Computed values

Crystal, Symmetry, System, Functional, Remark, Result
an isolated pair of neutral V and Hf atoms, -, lowest electronic state found, scalar-relativistic r2SCAN, -, energy of the next electron configuration found above the lowest (1.8 Å apart) 0.58 eV; energy of the next electron configuration found above the lowest (2 Å apart) 0.25 eV
the aqueous cleavage of the Si-Cl bond of Si(OH)3-Cl by HF, -, "3 further explicit waters, etchant at 1 mol/L, direct path with no adduct", ωB97M-V/SMD//B3LYP-D4, this method missed its lab check; the change with temperature is unreliable, "Gibbs energy barrier at 80 °C (largest rise from the reactants or any minimum reached first) 55.7 kJ/mol; log10 of the Eyring rate per bond in s⁻¹ (80 °C, 1 mol/L of etchant) 4.6"
gas-phase reaction Co(tmeda)Cl2 → CoCl2 + tmeda, -, tmeda: tetramethylethylenediamine, a collision-limit estimate on r2SCAN-D4//PBE0-D3(BJ) with Lindemann falloff, not checked against measurements, "log10 of an upper bound on the rate constant in s⁻¹ (300 °C, in 100 Pa of N2) -0.4"
MnP-type PdSi, -, "r2SCAN cell and atomic positions, with c > a > b", PBEsol + Boltzmann transport with a constant mean free path, the same calculation in r2SCAN missed its lab check, ordinary weak-field Hall coefficient at 295 K (negative if electron-like) (field along a) 0.506 ×10⁻¹⁰ m³/C; ordinary weak-field Hall coefficient at 295 K (negative if electron-like) (field along b) -3.58 ×10⁻¹⁰ m³/C; ordinary weak-field Hall coefficient at 295 K (negative if electron-like) (field along c) 0.162 ×10⁻¹⁰ m³/C; ordinary weak-field Hall coefficient at 295 K (negative if electron-like) (averaged over directions) -0.970 ×10⁻¹⁰ m³/C
"fourth intermediate in the aqueous cleavage of the Si-N bond of Si(OH)-NH at a corner of the cage Si4(NH)6, whose other corners bear H (a cluster model of silicon nitride) by water (helped by H3PO4)", -, "3 further explicit waters, etchant at 1 mol/L, associative path; at this point: adduct", ωB97M-V/SMD//B3LYP-D4, -, Si-N Wiberg bond order (bond to the leaving group) 0.38; intrinsic atomic orbital charge on the central Si 1.73 e; intrinsic atomic orbital charge on the leaving N -0.94 e
bare Si(100) slab with p(2×2) dimer buckling, -, "Ga atom (bonded to Si of the surface) of reacted GaCl3 (split into Ga (on Si) and 3 × Cl (on Si)), adsorption density 0.85 nm⁻²", PBEsol ΔSCF on r2SCAN+rVV10 geometries, "its lab check passed, but had no case like this; its calibration, in a metal, may not carry over; other products may be lower", "core-level Ga 2p3/2 binding energy (from the vacuum level of the adsorbate-free surface, calibrated to one measured line) 1122.73 eV"
the gas-phase reaction MnCp(CO)2(PMe3) → MnCp(CO)(PMe3) + CO, -, -, a collision-limit estimate on r2SCAN-D4//PBE0-D3(BJ), not checked against measurements, log10 of an upper bound on the high-pressure rate constant in s⁻¹ (200 °C) -7.0; log10 of an upper bound on the high-pressure rate constant in s⁻¹ (300 °C) -2.3; log10 of an upper bound on the high-pressure rate constant in s⁻¹ (400 °C) 0.9
bcc-Mo Σ11[1-10](332) STGB with Al impurities, -, "sitting substitutionally on Mo positions, solute excess counted as 4.3 solute atoms per nm²", r2SCAN, -, "shortest Al-Mo distance 2.53 Å; Bader charge of the Al solute 1.21 e; expansion normal to the boundary, relative to the clean one -0.10 Å"
the aqueous cleavage of the Si-O bond of SiH(OSiH3)2-OSiH3 (a cluster model of hydrogen silsesquioxane) by F⁻, -, "3 further explicit waters, etchant at 1 mol/L, associative path", LC-ωPBE-D3(BJ)/SMD//B3LYP-D4, "this method missed its lab check; in ωB97M-V/SMD it lies below a neighboring minimum, so is no barrier from that side", "Gibbs energy of the first transition state relative to the separated reactants (Si-F forms, 25 °C) 48.5 kJ/mol"
ionizing collision of an electron with a free GaH(AsH3) molecule producing Ga(AsH3) + H⁺ + 2e, -, -, B2GP-PLYP-D3(BJ)//ωB97X-D3(BJ), not checked against measurements, thermochemical threshold energy at 0 K 16.31 eV
dissociation of surface-bound cyclo[C(CH2CH3)CH2CH2CH2CH] into cyclo[C(CH2CH3)CH2CH2CHCH]* and H* on RuAl(100) terminated by Al, -, -, rev-vdW-DF2, not checked against measurements, reaction energy (each species adsorbed separately) 0.17 eV
aqueous [Fe(C3H4N2)(OH)(H2O)4]⁺, -, "octahedral, quintet, ligand bound by 1 ring N, protonated at ring N; ligand, in any protonation state: imidazole", B3LYP-D4/C-PCM with no outer waters, -, highest harmonic wavenumber 3837 cm-1
AlNi, Pm-3m, "free-standing 0.72 nm thick (100) film, atomic layers: 5, termination: Al on both faces", RPBE on rescaled r2SCAN geometries, not checked against measurements, "excess energy over the bulk crystal (0 K, surplus atoms referred to Al metal) 0.274 eV/atom; excess energy per nominal surface area (0 K, surplus atoms referred to Al metal) 1.29 J/m²"
silicon–lanthanum neutral-atom pair in isolation, -, "lowest state found, V(r)/(Z_1Z_2e²/4πε_0r)", scalar-relativistic r2SCAN, not checked against measurements, screening function (0.6 Å apart) 0.0430; screening function (0.7 Å apart) 0.0301; screening function (0.8 Å apart) 0.0216; screening function (0.9 Å apart) 0.0163
bare Cu(111), -, "reaction MoO2Cl2 → MoO2Cl* + Cl* at a full inhibitor layer of acetic acid (bound by AcOH → C2H3O2* + ½ H2; 6.7 per nm²), less one molecule per cell,, 1.48 nm² cell, gas at 10 Pa", transition-state theory on rev-vdW-DF2//r2SCAN+rVV10, "not checked against measurements; from a constrained structure, not a true saddle; the inhibitors move aside, over an unknown barrier; the product can fall back, so it assumes a further step that takes 1 s; the top may be a constrained point on the way into the layer; with estimated vibrations", "log10 of the net rate per site in s⁻¹, ignoring competing reactions (250 °C) -6.1; log10 of the net rate per site in s⁻¹, ignoring competing reactions (400 °C) -7.6; log10 of the net rate per site in s⁻¹, ignoring competing reactions (550 °C) -8.5"
solid Zr(C6H10NO2)2(OtBu)2 (C6H10NO2 has SMILES CC([O-])=CC(=O)N(C)C), -, "molecular crystal, space group C2/c, 2 formula units per primitive cell, hypothetical packing copied from the Ti analogue", rev-vdW-DF2, "this method missed its lab check on differences between like compounds; probably too high, as the crystal has no thermal expansion or disorder", sublimation entropy at 298 K and 1 bar 322 J/(mol K)
a-In–Ga–Zn–O with cation ratio In:Ga:Zn = 5:1:6, -, "O atom (bonded to 1 In and 3 Zn; 2.41 Å from the defect) at interstitial H (charge +1; as a hydroxyl; nearest metals Zn at 2.2 Å, Zn at 2.3 Å, Zn at 2.4 Å, In at 2.8 Å and In at 2.9 Å)", HSE06 on r2SCAN geometries, "such values missed their lab check; a learned potential made the glass; the sign means little, as η is near 1", quadrupole coupling C_Q of ¹⁷O 1.70 MHz
surface obtained from the bare (111) face of bixbyite-structured In2O3 by exchanging 1.7 O per nm² for 2 Cl apiece, -, "removal of one surface atom as InCl3(g), 1.78 nm² supercell", rev-vdW-DF2//r2SCAN+rVV10, not checked against measurements; an upper bound, "removal energy (at the easiest site found, with any ligands taken from the surface) 5.25 eV"
O-Ru(CO)3(tmm·H)* on amorphous SiO2 (4.1 OH nm⁻²) formed by chemisorption of Ru(tmm)(CO)3 at a surface O-H site, -, "reaction Ru(CO)3(tmm·H)* + H2 → RuH(CO)3* + tmm·H2, 1.45 nm² slab cell, gas phase at 10 Pa", transition-state theory on r2SCAN+rVV10, not checked against measurements; one patch of a glass that a learned potential made; the slab has a lower form, "log10 of the net rate per site in s⁻¹, ignoring competing reactions (150 °C) -9.9; log10 of the net rate per site in s⁻¹, ignoring competing reactions (250 °C) -7.4; log10 of the net rate per site in s⁻¹, ignoring competing reactions (350 °C) -5.6; log10 of the net rate per site in s⁻¹, ignoring competing reactions (450 °C) -4.3"
dissociation step MoN(CO)2(ad) → MoN(CO)(ad) + CO(ad) on β-Mo2N(001) with mixed Mo/N termination, -, -, r2SCAN+rVV10//rev-vdW-DF2, "the same calculation in rev-vdW-DF2 missed its lab check; the barrier may be far too high, as the path may not begin at the reactant's lowest pose; the saddle is mainly another motion than the bond's breaking", activation barrier from the adsorbed reactant 0.74 eV
bare anatase TiO2(101), -, "reaction Ti(hfac)4* + 4 H* (on O) → Ti vacancy holding 4 H + Ti(hfac)4(g) at a top Ti atom (originally bonded to 5 O), 1.55 nm² cell", HSE06-D3(BJ)//r2SCAN+rVV10, not checked against measurements; a state may be metastable; crowded by its periodic images, desorption energy of the etch product 1.85 eV
In-terminated InAs(001)/HfO2 heterostructure, -, O atom (bonded to 3 Hf at 1.94 to 2.09 Å; 5.5 Å into the amorphous HfO2 from the interface) in a stack, PBEsol ΔSCF on HSE06 geometries, atoms' shifts narrowly missed their lab check; one small model of the interface, core-level O 1s binding-energy shift (relative to the mean line inside the amorphous HfO2) -0.09 eV; initial-state part of the O 1s shift (relative to the mean line inside the amorphous HfO2) -0.16 eV; final-state (screening) part of the O 1s shift (relative to the mean line inside the amorphous HfO2) 0.07 eV
a-In–Ga–Zn–O with cation ratio In:Ga:Zn = 1:1:2, -, "Zn atom (bonded to 4 O; 2.44 Å from the defect) at interstitial H (charge -1; as a hydroxyl; nearest metals Zn at 2.4 Å, Zn at 2.4 Å, Zn at 2.5 Å, Ga at 2.8 Å and In at 3.0 Å)", HSE06 on r2SCAN geometries, "such values missed their lab check; a learned potential made the glass; it may ionize in a larger cell; metals trap two of the electrons, and in HSE06 such forms are almost never as stable as charge +1", quadrupole coupling C_Q of ⁶⁷Zn 29.7 MHz
180° ferroelectric domain wall lying in the (10-10) plane of wurtzite SiC, -, "zigzag IDB*, -2% biaxial strain in the c-plane", HSE06 on r2SCAN+rVV10 geometries, not checked against measurements, wall energy 532.9 mJ/m²; barrier for the whole wall to move one step 1128.6 mJ/m²
amorphous ternary oxide containing indium and gallium in a mole ratio of 1 to 5, -, "Ga atom (with a share of the trapped electrons; neighbours O at 1.92, 1.96, 2.03 and 2.18 Å; nearest metal Ga at 2.48 Å; 4.47 Å from the defect) at interstitial H (charge -1; as a hydroxyl; nearest metals Ga at 2.4 Å, Ga at 2.4 Å, In at 2.5 Å, In at 2.6 Å and Ga at 3.0 Å)", r2SCAN ΔSCF, "not checked against measurements; a learned potential made the glass; metals trap two of the electrons, and in HSE06 such forms are almost never as stable as charge +1; without the cell's charged background, about 0.2 eV higher per unit of positive charge", core-level Ga 2p binding-energy shift (relative to its element's mean in the defect-free film) -0.30 eV
HfCl4 on the bare (110) surface of rutile GeO2, -, "molecular adsorption, coverage 0.93 nm⁻²", r2SCAN+rVV10, not checked against measurements; depends on the slab's thickness, adsorption energy (negative if bound) -2.31 eV
"attack by water, facilitated by aqueous H2PO4⁻, that cleaves the Si–N linkage of a Si(OH)3-NHSiH3 cluster representing silicon nitride", -, "explicit solvation by 3 further H2O, 1 mol dm⁻³ etchant, associative mechanism as an alternative to the lowest route found", LC-ωPBE-D3(BJ)/SMD//B3LYP-D4, this method missed its lab check; ωB97M-V's Si-N barriers are far below those from measured etch rates, Gibbs energy barrier at 25 °C (largest rise from the reactants or any minimum reached first) 60.1 kJ/mol
[Ga(H2O)6]³⁺ + CH3O3S⁻ ⇌ [Ga(CH3O3S)(H2O)5]²⁺ + H2O in water, -, "ligand, in any protonation state: methanesulfonate", ωB97M-V/SMD//B3LYP-D4 with 12 explicit outer waters plus a DLPNO-CCSD(T) correction found without them, the same calculation in ωB97M-V/SMD missed its lab check; the method's mean absolute error on like measurements is 2.3 log units, log10 of the binding constant at 25 °C 2.0
short-circuited Pt(001)/PbTiO3(001)/Pt(001) capacitor with a tetragonal P4mm film, -, "17 cation planes thick, ending in PbO, fcc Pt strained to fit the film, abrupt single-domain model, with Ca in place of all the outermost cations at its top interface, at the bottom electrode", PBEsol with a finer k-mesh on r2SCAN+rVV10 geometries, "the same calculation in r2SCAN+rVV10 missed its lab check; carriers spilled into the film in r2SCAN+rVV10, so barriers and fields reflect a pinned band edge, not the interface; includes any change in the interface's bonding", change in the electron barrier on polarization switching (pointing away from the electrode minus toward it) 0.03 eV
CoSi2, Fm-3m, "free-standing 1.13 nm thick (110) film, 6-atomic-layer slab, ordered O adsorption on the top side at a coverage of 5 × 10¹⁴ atoms/cm²", r2SCAN, -, relaxed interlayer spacing (layers 1 and 2 from the top) 1.852 Å; relaxed interlayer spacing (layers 2 and 3 from the top) 1.893 Å; relaxed interlayer spacing (layers 3 and 4 from the top) 1.871 Å
"rs-MgO (16-f.u. supercell, 2 Mg replaced with Ba)", -, "one quasi-random cell, stress-free, space group Fmm2, pseudocubic axes a ≤ b ≤ c, single domain at 0 K and fixed strain", PBEsol, "the same calculation in r2SCAN+rVV10 missed its lab check; the rock-salt cell is partly reconstructed; r2SCAN+rVV10 misses the rise in permittivity seen in real (Be,Mg)O films", mean static permittivity 12.4; static permittivity along a 10.6; static permittivity along b 13.3; static permittivity along c 13.3
gaseous GaEtCl, -, name: chloro(ethyl)gallium, ωB97M-V without VV10//ωB97X-D3(BJ), -, dipole moment 2.87 D